Q: What does DFT (r2SCAN) give for Ca1 Fe2 O12 Si4 (C2, monoclinic) (remark: not the ground state)?
A: The mean distance from the Fe site to its first shell of neighbours is 2.036 Å.

Q: What does DFT-PBE give for Fe1 O1 (C2/m, monoclinic)?
A: The mean distance from the Fe site to its first shell of neighbours is 2.063 Å.